Calculated properties

ordered In₀.₇₅Ga₀.₂₅Se (space group P3m1), neutral Ga on the In site (GaIn) (site 3 of 3), 32-atom cell, from the pure elements by SevenNet-0+D3(BJ) (machine-learned potential) => defect formation energy -0.12 eV
BaIn2SiGe (space group I4mm), neutral Ge vacancy, 25-atom cell, from the pure elements by r²SCAN (remark: doubtful: it includes the strain energy of another functional's geometry) => defect formation energy -0.09 eV
Ba2AlTaO6 (space group Fm-3m), neutral Al vacancy, 40-atom cell, from the pure elements by MACE-MPA-0+D3(BJ) (machine-learned potential) => defect formation energy 11.50 eV
Cs₂Ge₂Br₃I₃ (space group Cm), neutral native Br interstitial (Brᵢ), 30-atom cell, from the pure elements by PBE+D3(BJ) (remark: doubtful: it includes the strain energy of another functional's geometry) => defect formation energy 0.27 eV
ordered Zr₀.₅Ti₀.₅N (space group P4/mmm), neutral Zr vacancy (VZr), 32-atom cell, from the pure elements by PBE (remark: doubtful: it includes the strain energy of another functional's geometry) => defect formation energy 3.29 eV
ordered Ge₀.₇₅Si₀.₂₅O₂ (space group C2), neutral native Ge interstitial (Geᵢ), 24-atom cell, from the pure elements by PBEsol (remark: doubtful: it includes the strain energy of another functional's geometry) => defect formation energy 1.67 eV
tetragonal yttrium oxide chloride (space group P4/nmm), neutral H interstitial (Hᵢ), 24-atom cell, from the pure elements by PBEsol (remark: doubtful: it includes the strain energy of another functional's geometry) => defect formation energy 3.48 eV
SnSi7C6Ge2 (space group Pm), neutral C vacancy (site 5 of 6), 32-atom cell, from the pure elements by LDA (remark: doubtful: it includes the strain energy of another functional's geometry) => defect formation energy 1.94 eV
rock-salt magnesium monoxide, neutral Mg vacancy (VMg), 54-atom cell, Mg-rich by PBEsol+D3(BJ) => defect formation energy 9.08 eV
IrPt (space group R3̄m), neutral Pt vacancy (VPt), 32-atom cell, Pt-rich by optB88-vdW (remark: doubtful: it includes the strain energy of another functional's geometry) => defect formation energy 0.51 eV
Li₂AgIn (space group F4̄3m), neutral Ag vacancy (VAg), 32-atom cell, from the pure elements by r²SCAN => defect formation energy 1.19 eV
Ti₂CN (space group P4/mmm), neutral N vacancy (VN), 32-atom cell, from the pure elements by AM05 (remark: doubtful: it includes the strain energy of another functional's geometry) => defect formation energy 3.32 eV
SnPt₂S₃Se₃ (space group P3m1), neutral Pt vacancy (VPt) (next to 6 S), 36-atom cell, from the pure elements by rev-vdW-DF2 => defect formation energy 3.87 eV
GaAs (space group Cmc21), neutral H interstitial, under +1% of biaxial strain in the (10-10) plane, 32-atom cell, As-rich by PBEsol => defect formation energy 1.57 eV
TaMo (space group Cmmm), neutral Ta vacancy, 32-atom cell, Ta-rich by PBE (remark: doubtful: it includes the strain energy of another functional's geometry) => defect formation energy 3.34 eV
CdZnSn₂O₆ (space group R3), neutral Zn vacancy (VZn), 40-atom cell, from the pure elements by PBEsol => defect formation energy 6.20 eV
Cu (space group Fm-3m), neutral C interstitial, 27-atom cell, from the pure elements by MACE-MPA-0 (machine-learned potential) => defect formation energy 2.71 eV
NaCdSb (space group Pnma), neutral Cd on the Na site (CdNa), 24-atom cell, from the pure elements by vdW-DF-C09 (remark: doubtful: it includes the strain energy of another functional's geometry) => defect formation energy 1.60 eV
NbWSe₂Te₂ (space group P3m1), neutral Nb on the W site (NbW), 24-atom cell, from the pure elements by PET-OMat-S (machine-learned potential) (remark: doubtful: it includes the strain energy of another functional's geometry) => defect formation energy -1.23 eV
Ga₂Al₂N₃P (space group Pmm2), neutral Al on the Ga site (AlGa) (next to 4 N), 32-atom cell, from the pure elements by PBE (remark: doubtful: it includes the strain energy of another functional's geometry) => defect formation energy -1.87 eV
ordered Zr₀.₄Ti₀.₆N (space group C2/m), neutral Zr on the Ti site (ZrTi) (site 1 of 2), 30-atom cell, from the pure elements by PBEsol => defect formation energy 0.14 eV
Hf₂CN (space group C2/m), neutral native C interstitial (Cᵢ), 32-atom cell, from the pure elements by PBE => defect formation energy 4.60 eV
ScGe₂SbTe₅ (space group P3m1), neutral Ge vacancy (VGe) (site 2 of 2), 36-atom cell, from the pure elements by r²SCAN (remark: doubtful: it includes the strain energy of another functional's geometry) => defect formation energy 0.29 eV
Nb₂Cr₂CN (space group P2₁/m), neutral Cr vacancy (VCr) (next to 1 C), 24-atom cell, from the pure elements by PBEsol => defect formation energy 3.33 eV